a-HfO₂ (6.7 F/nm²), intact adsorbed AlEt3, at a coverage of 0.84/nm² by r2SCAN on r2SCAN+rVV10 geometries (remark: one small patch, and a learned potential made the glass; the surface is metastable, as it has a lower form) -> ΔE_vac relative to the adsorbate-free surface -0.06 eV
indium on the hafnium site near the interface of a-HfO₂ on a-In₃GaZn₂O₈, 0.0 Å deep in the a-In₃GaZn₂O₈ layer measured from interface 1, bonded to 6 O by HSE06 (remark: one site in one model; a metastable level; the glass itself may hold the carrier; this method missed its lab check) -> (0/-1) charge transition level above the a-In₃GaZn₂O₈ VBM 0.75 eV, energy from the 0/-1 transition level up to the amorphous In₃GaZn₂O₈ CBM 1.52 eV, (0/-1) charge transition level above the a-HfO₂ VBM 1.16 eV, energy from the 0/-1 transition level up to the amorphous HfO₂ CBM 4.39 eV